{"formula": "HgSbP", "sg": "P3m1, No. 156", "case": "substitutional Bi on the Sb site, 1 in 9", "xc": "r²SCAN", "substitution energy [eV]": 0.0}
{"formula": "ordered Hf0.25Zr0.25Ti0.5N", "sg": "R-3m, No. 166", "case": "substitutional W on the Hf site, 1 in 4", "xc": "GGA-PBEsol", "substitution energy [eV]": 3.4}
{"formula": "In3Ga2Al3P8", "sg": "Cm", "case": "Tl substituting for In (site 2 of 3), 1 in 6", "xc": "SCAN", "remark": "doubtful: it includes the strain energy of another functional's geometry", "substitution energy [eV]": 1.1}
{"formula": "AlGaInAs3", "sg": "P3m1, No. 156", "case": "substitutional Sn on the As site (next to 1 Al and 3 Ga), 1 in 12", "xc": "GGA-PBEsol", "substitution energy [eV]": 1.4}